Calculated properties

We ran TASK on an O vacancy near the interface of SiO2 on the polar faces of 4H-SiC (4.3 Å into the amorphous SiO2 from interface 2, the C face, (000-1), of 4H-SiC against SiO2, at a site bonded to 2 Si) (remark: one site in one model; shallow levels aren't counted) and found that its stable charge state q for all Fermi levels in the 4H-SiC gap is 0.00 e.